formula	case	functional	result
the transition state of the gas-phase silylation NbI5 + SiHCl3 → Nb(SiCl3)I4 + HI	singlet path	ωB97X-D3(BJ)	length of the developing hydrogen–iodine bond 1.71 Å; Mayer bond order of the forming H-I bond 0.63
reactant complex of the gas-phase protolysis CuI + HN(CH3)2 → Cu(N(CH3)2) + HI	multiplicity: singlet	ωB97X-D3(BJ)	H–I distance (bond formed in the reaction) 4.74 Å; Mayer bond index of the H-I bond that the reaction creates 0.00
protolysis of cyclopentadienyl(nitrosyl)nickel by HI in the gas phase, giving NiI(NO) and cyclopentadiene	-	ωB97X-D3(BJ)	H–I interatomic distance for the bond undergoing reaction in the second reactant 1.61 Å; second-reactant Mayer bond order for the H–I bond that undergoes reaction 0.99
gas-phase silyl-transfer TS leading from the reactants HfI4 and SiHCl3 to the products Hf(SiCl3)I3 and HI	S = 0 pathway	ωB97X-D3(BJ)	length of the developing hydrogen–iodine bond 1.70 Å; Mayer bond order of the forming H-I bond 0.70